According to r2SCAN+rVV10, a surface N atom (bonded to H and Si, and to Hf of the adsorbate; accepting an H bond from N; level with the adsorbate-free surface's top heavy atom) beside the adsorbed product of the step N-H* + Hf(NEtMe)4 → N-Hf(NEtMe)3* + HNEtMe on α-cristobalite-type SiO2(101) with a surface NH2 concentration of 4.9 × 10¹⁸ m⁻² (0.61 nm⁻² coverage) (remark: one of several forms of this termination; the surface is metastable, as it has a lower form; the product may have lower forms) has a N-H bond distance of 1.02 Å, a N-Si bond distance of 1.69 Å, an interatomic distance of the N-Hf bond (substrate to adsorbate) of 2.11 Å and an accepted H-bond length (H···acceptor, N donor) of 2.39 Å.